DFT results

Within r2SCAN, from the optical spectrum, ThAu2Al2 (I4/mmm) is found to have a free-carrier plasma energy of 5.05 eV. cubic LiHfPd₂ (Fm-3m, cubic) was studied in r2SCAN, from the optical spectrum, where its free-carrier plasma energy equals 6.67 eV. Within r2SCAN, from the optical spectrum, hexagonal ordered SrMg₀.₅Zn₁.₅ (P-6m2, hexagonal) is found to have a free-carrier plasma energy of 5.30 eV. cubic Pd₉Al₁₆ (Fm-3m, cubic) was studied in r2SCAN, from the optical spectrum, where its free-carrier plasma energy equals 5.89 eV. hexagonal Ca₂MgAl₃ (P6₃/mmc, hexagonal) was studied in r2SCAN, from the optical spectrum, where its free-carrier plasma energy equals 4.77 eV. Ac4BiSb3O4 (Pmm2) was studied in r2SCAN+rVV10, from the optical spectrum, where its free-carrier plasma energy equals 4.90 eV. tetragonal CaInN (P4/nmm, tetragonal) (wavelength: 633, thickness: 10) was studied in r2SCAN+rVV10, from the optical spectrum, where its free-carrier plasma energy equals 4.77 eV. Within r2SCAN, from the optical spectrum, BiTi2NCl2 (P2/m) is found to have a free-carrier plasma energy of 4.62 eV.